Calculated properties

[B2GP-PLYP-D3(BJ)//ωB97X-D3(BJ)] the gas-phase dissociative electron attachment e⁻ + SnCl(OH)2 → SnCl(OH)⁻ + OH (remark: not checked against measurements): 0 K thermochemical limit for the reaction = 0.67 eV
[HSE06 hybrid DFT] H interstitial in an electrode/dielectric/electrode stack of (010)-oriented monoclinic HfO₂ between TiN(001), interface #1, 1.7 Å from the electrode's outermost atomic layer, 9.4×10¹³/cm² (remark: one site in one model; includes another atom's leaving its site; includes a wider rearrangement of the stack; not checked against measurements): E_f at the electrode's E_F (H₂ molecule reference) = -1.31 eV
[r2SCAN-D4/SMD//B3LYP-D4] the aqueous cleavage of the Si-N bond of Si(NH2)2F-NHSiH3 (a cluster model of silicon nitride) by F⁻, 3 further explicit waters, etchant at 1 mol/L, associative path (remark: this method missed its lab check): G(INT3, adduct) − G(separated reactants) at 25 °C = 21.3 kJ mol⁻¹, fourth transition-state free energy with respect to infinitely separated reactants (hydrogen transfer, 25 °C) = 33.5 kJ mol⁻¹, Gibbs free energy change from the separated reactants to the fourth intermediate (an adduct) at 25 °C = 38.8 kJ mol⁻¹, Gibbs energy change from the separated reactants to the fifth transition state (Si–N bond rupture) at 25 °C = 53.4 kJ mol⁻¹, Gibbs free energy change from the separated reactants to the product complex at 25 °C = -16.6 kJ mol⁻¹
[DFT (PBEsol)] supported Cu6 cluster on CH₃-modified SiO₂(101) (α-cristobalite phase, Si-CH₃ density 4.9 nm⁻²), lowest-lying isomer found, unreacted with the support (remark: the same calculation in r2SCAN+rVV10 missed its lab check; a lower flat form between the capping groups may have been missed; a cluster changed between flat and heaped in this method): cluster binding energy per atom vs. separated adatoms on the surface (positive = bound) = 1.95 eV, E_detach (one atom to an isolated adatom) = 2.95 eV, per-atom energy with the bulk metal as zero = 1.78 eV, average energy per atom needed to remove all atoms of the cluster from the surface to vacuum as free atoms = 2.30 eV, energy cost of dividing into two surface-bound clusters with 4 and 2 atoms = 2.45 eV, energy cost of dividing into two surface-bound clusters with 3 and 3 atoms = 3.49 eV